Computed values

akimotoite (magnesium metasilicate) (space group R-3, no. 148), (0001) surface, d_slab = 4.6 Å / HSE06@PBE / ionisation energy: 5.74 eV
Y2AlGa3N6 (space group P1) / PET-OMat-S (machine-learned potential) / cell volume per atom: 13.3 Å^3/atom
rhombohedral ordered Cd0.5Zn0.5Te (11-20) surface (space group R3m, no. 160), d_slab = 4.4 Å / PBE0@PBE / theoretical band gap: 3.62 eV
trigonal TaNbSSe3 (space group P3m1, no. 156) / PBE+D3(BJ) (remark: doubtful) / average DOS within approximately ±0.4 eV of the Fermi level: 0.678 states/eV per atom